formula; space group; case; functional; calculated band gap [eV]
KRhSe2; R-3m; -; DFT (PBEsol); 0.69
SrCa3O4; Pm-3m; -; r2SCAN meta-GGA; 3.89
Sr2TeBr2; R-3m; -; rev-vdW-DF2; 2.76
C4H4GaI3N2; P-1; +1.6% (001) biaxial strain, out-of-plane dimension fixed; HSE12s+SOC; 3.22
Ba2MgAgAl4; C2/m; -; HSE06 hybrid DFT; 0.00
Si2H2Cl4; P21/c; -; BLYP+D3(BJ); 4.45
CoCuAl3; I4mm; -; v2-sregTM; 0.00
Cr2Ni2AgAu3; Fmmm; -; DFT-LDA; 0.00